Computed values

| Crystal | Space group | System | Functional | Remark | Result |
|---|---|---|---|---|---|
| rhombohedral BFO | - | arsenic substitutional on oxygen, substitution level 1/18 | SCAN+rVV10 | doubtful: it includes the strain energy of another functional's geometry | energy of substitution 5.20 eV |
| monoclinic Zr3Ir2NiZnAl2 | Cm, no. 8 | titanium substitutional on zirconium (site 1 of 2), substitution level 1/9 | LDA | - | density of states within about 0.4 eV of the Fermi energy 0.585 states/eV per atom |
| monoclinic SnSi3C | C2/m, no. 12 | neutral silicon vacancy (next to 1 C), 30-atom supercell | BLYP | - | density of states within about 0.4 eV of the Fermi energy 0.282 states/eV per atom |
| tetragonal Sr2ZnGa4Al3 | P-4m2, no. 115 | neutral gallium vacancy (site 3 of 3), 30-atom supercell | WC | - | density of states within about 0.4 eV of the Fermi energy 0.289 states/eV per atom |
| NiAuSn2 | Pmmn | (100) surface, 5.8 Å film | r²SCAN | doubtful | density of states within about 0.2 eV of the Fermi energy 0.571 states/eV per atom |
| tetragonal Ta5Mn4Fe | P4/mmm, no. 123 | - | r²SCAN | - | bulk modulus 246 GPa |
| rhombohedral Mg2Pd4AuBi(11-20) surface | R-3m, no. 166 | 6.8 Å thick | r²SCAN | - | work function φ 4.49 eV |
| triclinic ordered Ag2HgSnSe1.5S2.5 | P1, no. 1 | - | MS-PBEl | doubtful: it includes the strain energy of another functional's geometry | formation enthalpy -0.17 eV per atom |
| ZrPdSn | P63/mmc | neutral Pd-on-Sn antisite, 36-atom cell | BEEF-vdW | - | density of states within about 0.4 eV of the Fermi energy 0.568 states/eV per atom |
| Sr6Zn5Al | Cmmm | (100) surface, 8.1 Å film | WC | - | calculated Eg 0.00 eV |
| TiV5Sb2 | P-4m2 | neutral Sb-on-Ti antisite, 32-atom cell, from the pure elements | LDA | doubtful: it includes the strain energy of another functional's geometry | defect formation enthalpy ΔHf 2.36 eV |
| orthorhombic La3BiO7 | Cmcm, no. 63 | lutetium substitutional on lanthanum (7-fold site), substitution level 1/12 | HSE06 | - | lattice parameter a 7.811 angstrom; lattice constant b 11.08 angstrom; unit cell dimension c 7.928 angstrom; average of the 7 shortest interatomic distances from the doping site 2.349 angstrom; lattice volume change on a per-atom basis -1.485 % |